Calculated properties

LiMnPO5 in P-1, N substituting for P, 1 in 4
functional: HSE06
theoretical largest energy gap near the Fermi level: 2.541 eV
theoretical E_gap (HOMO-LUMO): 2.541 eV
M_tot per cell: 0.000 μB
maximum atom-resolved spin moment: 2.565 μB

VGeSb, (100) surface slab, ca. 7 Å thick, in the ordered crystal's own setting, outermost V sites occupied by Ti
functional: HSE06
vacuum work function: 4.08 eV

Hf-Pd-Cu compound HfPdCu, (110) surface slab, about 7 Å thick, with cobalt in place of the outermost copper
functional: r²SCAN
magnetization M: 0.24 μB/atom

zirconium nickel silicide Zr3Ni4Si4 in Immm, no. 71
functional: MACE-MPA-0 (machine-learned potential)
Θ_D (elastic): 550.9 K

potassium copper cobalt hydride K2CuCoH6 in P-3m1, no. 164
functional: SevenNet-l3i5 (machine-learned potential)
cell volume per atom: 12.8 Å3/atom

Cs2Sr2PAs in P4mm, no. 99, point defect Si_{As}, with 25% silicon
functional: PBEsol+SOC
M_tot per cell: 0.995 μB
maximum absolute local orbital moment: 0.000 μB

BaCuP2O7 in P-1, no. 2, point defect V_{O}⁰ (site 6 of 7), pure-element reservoirs, 44-atom supercell
functional: HSE06
formation enthalpy: 4.51 eV

MgPb2S2Se(11-20) in P3m1, no. 156, film 6.1 angstroms in thickness
functional: HSE03
conduction band minimum below the vacuum level: 3.74 eV

W-Pt-Ni compound WPt2Ni in I4/mmm, no. 139, (100) facet, film 9.5 angstroms in thickness
functional: r²SCAN
theoretical VBM–CBM gap: 0.00 eV

GeP, point defect Se_{P} in a sheet, sublattice concentration 1/24
functional: LDA
remark: doubtful: it includes the strain energy of another functional's geometry
ΔE_sub: 0.39 eV

MgSc2Sn2 in P4/mbm
functional: r²SCAN
N(E) within ~0.4 eV of E_F: 0.454 states/eV per atom

Cd3Hg2Se4Te in P1, no. 1, point defect Ag_{Hg} (next to 2 Se and 2 Te), sublattice concentration 1/6
functional: PBEsol+D3(BJ)
remark: doubtful: it includes the strain energy of another functional's geometry
ΔE_sub: 0.86 eV

Ti-Co-Ga compound Ti2CoGa in P4/mmm, no. 123
functional: HSE06
theoretical VBM–CBM gap: 0.00 eV

YScZn6 in P4/mmm, Cu substituting for Zn (next to 8 Zn), 1 in 24
functional: r²SCAN
lattice constant a: 4.533 Å
lattice parameter c: 6.448 Å
⟨d_NN⟩ (dopant site, 8-fold coordination): 2.661 Å
change in average atomic volume: -0.642 %

RbLaSiC4N8 in I-4, neutral C vacancy, 30-atom cell, from the pure elements
functional: r2SCAN+rVV10
formation enthalpy: 2.89 eV

NiC4N2H8O4 in C2/m, no. 12, 2D slab, 1 monolayer
functional: HSE06
conduction band minimum below the vacuum level: 2.34 eV

Hf-Ga-Al compound Hf2GaAl3 in R-3m, no. 166, point defect Sc_{Hf}, sublattice concentration 1/8
functional: r²SCAN
N(E) within ~0.4 eV of E_F: 0.331 states/eV per atom

indium telluride In7Te10 in R32, no. 155, point defect Pb_{In} (site 1 of 3), sublattice concentration 1/14
functional: HSE06
remark: doubtful
theoretical largest energy gap near the Fermi level: 0.585 eV

cesium rubidium cadmium antimonide CsRbCd2Sb2 in P-3m1, no. 164, point defect Bi_{Sb}, sublattice concentration 1/8
functional: HSE06
theoretical largest energy gap near the Fermi level: 0.529 eV
theoretical E_gap (HOMO-LUMO): 0.529 eV

calcium titanium oxide CaTi2O4 in Cmcm, no. 63, point defect Zr_{Ti}, sublattice concentration 1/12
functional: HSE06
N(E) within ~0.4 eV of E_F: 0.219 states/eV per atom

MnCo2Ge in Fm-3m, Ti substituting for Ge, 1 in 8
functional: PBEsol+DMFT
max. long-lived d moment (PM state): 3.467 μB
maximum equal-time d-shell moment: 3.631 μB

Sr3HfAl2O9 in P-3m1
functional: WC
N(E) within ~0.4 eV of E_F: 0.556 states/eV per atom

TlCoB2O6 in R-3, no. 148, point defect Ni_{Co}, sublattice concentration 1/4
functional: r²SCAN
remark: doubtful: the cells may be in different spin or electronic states, so their differences needn't come from the stated change
M_tot per cell: 13 μB
maximum atom-resolved spin moment: 3.077 μB

Hf2Mn3Ga in P63/mmc
functional: GGA-PBEsol
lowest q = 0 optical phonon frequency ν_opt (minus sign if imaginary): 77.92 cm^-1